DFT results

When C23H38N2O (space group C2) is calculated with r2SCAN+rVV10, the formation energy is -0.16 eV atom⁻¹.